DFT results

r2SCAN+rVV10//rev-vdW-DF2 run on the reaction (CH3)3CNH2* → CH3C(CH2)(CH3)NH2* + H* on Rh(111) precovered with 1.9 (EtCp) per nm², 1.57 nm² cell (remark: the same calculation in rev-vdW-DF2 missed its lab check on clean surfaces' barriers; the slab's lower magnetic state isn't used) finished: E_TS − E_IS, with the adsorbed reactant as initial state = 0.74 eV
r2SCAN + transition-state theory run on H_i defect in amorphous In-Ga-Zn oxide, cation ratio In:Ga:Zn = 1:3:2, averaged over sites (remark: a learned potential made the glass; not checked against measurements; in r2SCAN it would probably ionise first at some sites; leaves out hops that are too fast for the theory, which lowers the mean) finished: log10(k/s⁻¹) of the lowest-barrier metal-to-metal H hop at 400 °C, q = -1 = 6.9